When the adsorbed Al atom on suspended monolayer SnS with the puckered, black-phosphorus-like structure is calculated with r2SCAN+rVV10+SOC (remark: one charge is never the lowest in HSE06 (negative U); such values missed their lab check), the (0/+) level relative to the valence band maximum is 1.31 eV, the donor ionization energy (0/+) is 0.47 eV, the Fermi-level position of the +1/0 charge-state transition, with the vacuum level as zero is -3.65 eV, the acceptor ionization energy (−/0) is 1.40 eV, the (−/0) level's depth below the conduction band minimum is 0.39 eV and the Fermi-level position of the 0/-1 charge-state transition, with the vacuum level as zero is -3.56 eV.